{"formula": "an antiparallel bilayer of SnSe2 on GaSe in AbbA AcB stacking", "case": "sites lettered from the bottom, anions in capitals, strained to a common lattice", "xc": "HSE06-D3(BJ) on r²SCAN+rVV10 geometries", "remark": "not checked against measurements", "change in electrostatic potential from the bottom vacuum to the top vacuum [mV]": -24.2}
{"formula": "3C-SiC", "case": "F_i, -1 charge state, excluding phonon scattering by free carriers", "xc": "HSE06 (partly with r²SCAN force constants) + T-matrix and Boltzmann transport", "remark": "the same calculation in r2SCAN missed its lab check on dopants that give free carriers; the defect's scattering is probably a little low; may not be converged in the phonon mesh", "defect density threshold for 10% suppression of κph at T = 300 K [cm⁻³]": 1.1e+19, "defect density threshold for 50% suppression of κph at T = 300 K [cm⁻³]": 1.9e+20}
{"formula": "zinc-blende GaAs", "case": "F_As, neutral, F relaxed off-center, resembling a vacancy-interstitial pair", "xc": "PBEsol (partly with r²SCAN force constants) + T-matrix and Boltzmann transport", "remark": "the same calculation in r2SCAN missed its lab check", "κL at 300 K with 1 × 10¹⁷ defects/cm³ [W/mK]": 35.9, "κ_lat(300 K) at a defect concentration of 1×10¹⁸ cm⁻³ [W/mK]": 35.2, "κL at 300 K with 1 × 10¹⁹ defects/cm³ [W/mK]": 30.3, "lattice thermal conductivity κL (300 K, 1e20 defects/cm³) [W/mK]": 16.7, "κL at 300 K with 1 × 10²¹ defects/cm³ [W/mK]": 6.20}
{"formula": "isolated slab with 6 metal-atom layers built from bulk P42/nmc HfO2 in the (110) orientation", "case": "1 adsorbed HF per face per 26 Å² surface unit cell, indices based on a 3.6 × 3.6 × 5.2 Å unit cell", "xc": "r²SCAN+rVV10", "remark": "not checked against measurements; it may have no barrier to the lower form; only metastable", "average metal–OH bond length of surface μ_2-OH [Å]": 2.20, "Bader group charge averaged over surface OH species with 2-fold cation coordination [e]": -0.68}
{"formula": "splitting of an adsorbed H2 molecule into 2 H adatoms on O-precovered Ru(0001), O coverage 11.8 nm⁻²", "case": "supercell area of 1.02 nm²", "xc": "optB88-vdW//rev-vdW-DF2", "remark": "not checked against measurements; a stray imaginary mode, so a lower structure may lie near", "reaction energy for separately adsorbed reactants and products [eV]": -0.04}
{"formula": "Cu_Si defect 2.3 Å beneath the Mo/Si-terminated tetragonal MoSi2(110) surface", "xc": "rev-vdW-DF2", "remark": "this method missed its lab check on pure metals; reference state: run without spin, though it may be magnetic", "impurity segregation energy, E(this site) − E(same site type 4.5 Å deep) [eV]": 0.01}
{"formula": "gas-phase reaction e + TaH2Cl3 → TaH2Cl2 + Cl⁺ + 2e", "xc": "PBE0-D3(BJ)//ωB97X-D3(BJ)", "remark": "not checked against measurements", "0 K thermochemical limit for the reaction [eV]": 17.17}
{"formula": "the reaction NH3* + I* → NH2* + HI* on Rh(111)", "xc": "r²SCAN+rVV10//rev-vdW-DF2", "remark": "not checked against measurements; the slab's lower magnetic state isn't used", "reaction energy for separately adsorbed reactants and products [eV]": 2.32}
{"formula": "amorphous InGaZnO4 bearing 6.9 OH groups per square nanometer", "case": "surface Ga atom (bonded to 3 O, and to Cl of the adsorbate; 1.1 Å below the adsorbate-free surface's top heavy atom) beside reacted SiH2Cl2 (split into ClH2Si (on O) and Cl (on Ga)), adsorbate coverage of 0.86 per nm²", "xc": "r²SCAN ΔSCF on r²SCAN+rVV10 geometries", "remark": "its lab check passed, but had no case like this; one small patch, and a learned potential made the glass; the surface is metastable, as it has a lower form; other products may be lower", "ΔEB(Ga 2p3/2) relative to the substrate line [eV]": 0.70, "Ga 2p3/2 BE shift from the substrate line (initial-state part only) [eV]": 0.37, "relaxation contribution to the Ga 2p3/2 chemical shift with respect to the substrate peak [eV]": 0.33}
{"formula": "HfZrO4", "sg": "Pc", "case": "Ga on Hf's site, polar orthorhombic phase, Hf and Zr in alternate (001) planes, charge -1, atom: Hf with 7 O at 2.03 to 2.28 Å, 3.7 Å from the defect", "xc": "r²SCAN ΔSCF", "remark": "such values missed their lab check, which had only other elements; the frozen core may make Hf's shifts 10 to 20% too large", "Hf 4f binding energy shift with respect to the pristine bulk [eV]": -0.35, "initial-state Hf 4f binding-energy shift with respect to the pristine crystal [eV]": -0.36, "final-state term of the Hf 4f CLS (referenced to the defect-free bulk) [eV]": 0.01}
{"formula": "SrTiO3 (perovskite)", "case": "(110) film at +2% biaxial strain, space group Cc, pseudocubic axes a ≤ b", "xc": "LDA", "remark": "not checked against measurements; its symmetry isn't settled", "lattice parameter a [Å]": 3.867, "lattice constant b [Å]": 3.867, "unit-cell dimension c [Å]": 3.931, "volume per formula unit [Å3]": 58.75, "mean bridging-anion bond angle between neighbouring octahedra [°]": 170.1, "maximum angular distortion of the unit cell from 90° [°]": 1.9}
{"formula": "bare Cu(111) versus amorphous SiO2 with 4.1 OH per nm²", "case": "initial uptake of tris(dimethylamino)silane after the inhibitor (dimethylamino)trimethylsilane (100 Pa; a layer with a one-molecule gap in each cell wherever it stays), precursor at 10 Pa", "xc": "transition-state theory on rev-vdW-DF2//r²SCAN+rVV10 (no better than guessing on published processes)", "remark": "this method missed its lab check on sticking probabilities; first steps on ideal surfaces, not a film's selectivity; one patch of a glass that a learned potential made; the slab has a lower form; this approach missed its lab check on selectivity; uptake on Cu(111) may be too high; uptake on SiO2 is rough", "log10 of the ratio of the uptake rate on Cu(111) to that on SiO2 at 150 °C": 11.8, "log10 of the ratio of the uptake rate on Cu(111) to that on SiO2 at 250 °C": 9.9}
{"formula": "gaseous BCl2Br⁻", "case": "doublet, anion of: bromodichloroborane", "xc": "ωB97X-D3(BJ)", "q_Hirshfeld(B) [e]": -0.15, "net charge on each Cl atom from Hirshfeld population analysis [e]": -0.27, "q_Hirshfeld(Br) [e]": -0.30, "spin population (Hirshfeld) of the boron atom": 0.67, "Hirshfeld atomic spin population of each Cl": 0.11, "spin population (Hirshfeld) of the bromine atom": 0.12}
{"formula": "(001) germanium with a nitrided GeO2 dielectric", "case": "Ge atom (bonded to 1 H at 1.51 Å and 3 O at 1.74 to 1.76 Å; 5.1 Å into the amorphous GeO2 from the interface) in a stack", "xc": "HSE06 ΔSCF", "remark": "atoms' shifts narrowly missed their lab check; one small model of the interface; includes this model's interface dipole", "Ge 2p core-level shift with respect to the mean binding energy in the germanium interior [eV]": 1.89}
{"formula": "H interstitial in 5:1:6 (In:Ga:Zn) amorphous In-Ga-Zn oxide", "case": "averaged over O sites with 2 In + 1 Zn neighbours", "xc": "r²SCAN", "remark": "a learned potential made the glass; not checked against measurements", "energy relative to the average O site, charge +1 [eV]": -0.35}
{"formula": "P2 on Mo(321)", "xc": "rev-vdW-DF2", "remark": "some starts fell apart, so it may be short-lived", "net QTAIM charge on the adsorbate [e]": -1.07, "work-function difference between the surface with and without the adsorbate, one adsorbate per 1.11 nm² [eV]": 0.28, "highest harmonic vibrational frequency of the adsorbate [1/cm]": 428}
{"formula": "reaction [In(OH)3–NH2]⁻(aq) + HF2⁻(aq) (In–N cleavage, cluster model of InN in base)", "case": "3 extra explicit H2O, [etchant] = 1 M, incoming ligand coordinates to the metal first", "xc": "PBE0-D3(BJ)/SMD//B3LYP-D4", "remark": "this method missed its lab check; continuum solvation is poor at so high a charge; includes the metal's uptake of water; the metal may hold too few waters", "Gibbs energy ΔG of the post-reactive complex relative to the reactants at infinite separation (25 °C) [kJ/mol]": -51.2}
{"formula": "a-La2O3 on a-HfO2", "case": "O atom (bonded to 2 Hf at 2.05 to 2.09 Å and 2 La at 2.47 to 3.07 Å; 0.4 Å into the amorphous HfO2 from the interface) in a stack", "xc": "r²SCAN ΔSCF on HSE06 geometries", "remark": "atoms' shifts narrowly missed their lab check; one small model of the interface; includes this model's interface dipole", "core-level shift (CLS) of O 1s from its mean binding energy at interior sites of the amorphous La2O3 [eV]": 1.03}
{"formula": "gas-phase reaction TaF4(NHtBu) → TaF4(NH2) + Me2C=CH2", "xc": "transition-state theory on CCSD(T)//PBE0-D3(BJ)", "remark": "not checked against measurements", "log10 k∞ (s⁻¹) at 200 °C": -12.2, "log10 k∞ (s⁻¹) at 300 °C": -7.5, "log10 k∞ (s⁻¹) at 400 °C": -4.2}
{"formula": "Ru interstitial in a-Si2N2O", "case": "q = -1, midgap Fermi level, mean over the most stable site in each supercell", "xc": "PBEsol on r²SCAN geometries", "remark": "not checked against measurements; a learned potential made the glass; the guest binds to a flaw of the glass in some cells; the glass settled further in some cells", "solution energy relative to bulk Ru [eV]": 2.71, "dissolution energy with respect to a free Ru atom [eV]": -5.06}
{"formula": "AlN", "sg": "P63mc", "case": "B4 phase, fixed isotropic pressure 8 GPa, shear plane (0001), shear direction [1-100], all other stresses relaxed, hydrostatic state as the reference for stress and strain", "xc": "RPBE", "remark": "not checked against measurements", "ideal shear strength (ISS) taken as the first peak in true stress [GPa]": 18.6, "γ_eng at τ_peak [%]": 28}
{"formula": "reaction 5 Rh(acac)(CO)2(g) + 3 SiHCl3(g) + 11/2 H2(g) → Rh5Si3(s) + 5 CH3CCH(g) + 5 CH2CO(g) + 10 CO(g) + 9 HCl(g) + 5 H2O(g)", "case": "acac: acetylacetonate", "xc": "ωB97M-V with measured sublimation enthalpies and rev-vdW-DF2's formation energy of the solid", "remark": "this method missed its lab check", "reaction enthalpy at 298 K [eV]": 15.74}
{"formula": "bare (111)-oriented iridium surface", "case": "F atom (in F4W; bonded to W; one of 4 alike) of the adsorbed product of the step WF5* → WF4* + F* (earlier: WF6 dissociates at its bond to F), adsorbate coverage of 0.98 per nm²", "xc": "PBEsol ΔSCF on r²SCAN+rVV10 geometries", "remark": "not checked against measurements; the product may have lower forms", "F 1s CLS vs. W-bonded F in gas-phase WF6 (WF of the adsorbate-free surface added) [eV]": -3.45}
{"formula": "HCl + SiH(SiH3)3 reaction yielding SiHCl(SiH3)2 + SiH4 in water", "case": "1 M undissociated species in pure water, implicit solvent only", "xc": "PBE0-D3(BJ)/SMD//B3LYP-D4", "remark": "checked against only a few measurements", "G(products) − G(reactants) at 25 °C [kJ/mol]": -60.8}
{"formula": "TiIr", "sg": "P4/mmm", "case": "r2SCAN structure", "xc": "LAK + Boltzmann transport with a constant relaxation time", "remark": "the same calculation in r2SCAN missed its lab check on Hall coefficients for a constant mean free path; the lattice has imaginary phonons at 295 K in one or more functionals; the mean Hall coefficient's sign depends on the scattering that is assumed", "ordinary low-field Hall coefficient RH for B ∥ a at 295 K (negative for electrons) [×10⁻¹⁰ m³/C]": 0.755, "low-field ordinary RH (295 K, H ∥ c) [×10⁻¹⁰ m³/C]": 0.428, "ordinary Hall coefficient R0 in the weak-field limit at 295 K, averaged over directions (negative for electron-like carriers) [×10⁻¹⁰ m³/C]": 0.646}
{"formula": "CHCCCHC on the Si-terminated C49-TiSi2(021) surface (a < c < b)", "xc": "RPBE//rev-vdW-DF2", "remark": "the same calculation in rev-vdW-DF2 missed its lab check; the surface itself rearranges", "formation energy relative to CH4(g) and H2(g) [eV]": 8.06}
{"formula": "Al", "sg": "Fm-3m", "case": "free-standing (111) nanofilm (thickness 1.15 nm), 5-atomic-layer slab, ordered F adsorption on the top side at a coverage of 7.3 × 10¹⁴ atoms/cm², conduction along [10-1] at 300 K", "xc": "RPBE on rescaled r²SCAN geometries", "remark": "not checked against measurements", "ballistic electrical conductance per unit transverse length [G₀/nm]": 16.0, "area-normalized ballistic conductance [×10¹⁵ S/m²]": 1.06, "ballistic conductance per unit area relative to bulk": 0.732, "conductivity relative to bulk at the same constant relaxation time": 0.508, "G_bal/G_bal,clean along the same crystal direction": 0.788}
{"formula": "gas-phase reaction Sn(acnac)2 → Sn(acnac) + acnac", "case": "acnac: 4-methylamino-3-penten-2-onato", "xc": "PBE0-D3(BJ)", "r(Sn-N), leaving ligand, reactant geometry [Å]": 2.227, "r(Sn-O), leaving ligand, reactant geometry [Å]": 2.263, "summed Wiberg-Mayer bond order to the departing ligand": 0.90, "QTAIM charge of the leaving ligand in the reactant [e]": -0.68, "bond snapping energy (electronic, unrelaxed fragments) [kJ/mol]": 390}
{"formula": "InRh2La2", "sg": "P4/mbm", "case": "DFT-r2SCAN optimised crystal structure", "xc": "HSE06", "Sharvin conductance per unit area through the (001) plane [×10¹⁵ S/m²]": 0.416, "Sharvin conductance per unit area through the (100) plane [×10¹⁵ S/m²]": 0.267, "Sharvin conductance per unit area through the (110) plane [×10¹⁵ S/m²]": 0.261, "Sharvin conductance per unit area through the (101) plane [×10¹⁵ S/m²]": 0.397, "Sharvin conductance per unit area through the (111) plane [×10¹⁵ S/m²]": 0.382}
{"formula": "the gas-phase dissociation SiF(NCO)⁻ → SiF + NCO⁻", "xc": "ωB97M-V//ωB97X-D3(BJ)", "remark": "not checked against measurements", "reaction energy for dissociation at 0 K [eV]": 2.17}
{"formula": "ZrAl3", "sg": "Pm-3m", "case": "Zr lattice sites left vacant at random, c = 5.8/100 per lattice site, or 23% relative to Zr sites only, static ions, directional average", "xc": "r²SCAN + Kubo-Greenwood on PBEsol geometries", "remark": "not checked against measurements", "residual (zero-temperature) resistivity [μΩ cm]": 86.7, "ρ_res/c (c = defect concentration) [μΩ cm per % of sites]": 15}
{"formula": "organosilicate glass (SiCOH) with two methyl groups to three Si (modelled as Si27C18O45H54)", "case": "reaction Si-O + H2O → Si-OH + H-O of one molecule with one Si-O bond, at one 1.64 Å bond picked for a low product, with the attacked Si bonded to 3 O and 1 C, and the leaving O to 2 Si at an angle of 140° to the bond", "xc": "PBE0-D3(BJ) on r²SCAN+rVV10 geometries", "remark": "the glass is a bond-switching model", "calculated Γ-point band gap of the cell before the molecule is introduced [eV]": 7.88, "calculated zone-center band gap of the supercell with the intact molecule next to the reaction site [eV]": 7.89, "calculated Eg(Γ) at the transition state [eV]": 7.57, "calculated Γ-point band gap of the product supercell [eV]": 7.95}